The etch step (*O)SiF3 + HF(g) + NH3(g) → *OH + NH3(g) + SiF4(g) (HF breaking the last Si-O back bond, with NH3 as the proton's relay; once the site has reacted with 2 HF) on α-cristobalite SiO2(101) with a surface F concentration of 4.9 × 10¹⁴ atoms/cm² (lateral cell size: 1.63 nm²) was studied in r²SCAN+rVV10 (remark: the saddle covers only a later part of the step; so low a frequency is only rough), where its transition-state imaginary frequency ν‡ (lower limit) equals 81 1/cm.